{"compound": "Bi adatom on Rh(100)", "method": "r2SCAN+rVV10", "remark": "the program warned about an electronic state", "nearest-neighbour distance to Rh at the saddle point for the most facile hop [Å]": 2.57, "saddle-point height over the outermost atom of the clean surface, lowest-energy hopping path [Å]": 2.16, "atoms-in-molecules (AIM) charge at the saddle point of the minimum-barrier hop [e]": 0.43, "magnitude of the adatom's Hirshfeld spin moment at the transition state of the lowest-barrier hop [Bohr magnetons]": 0.00}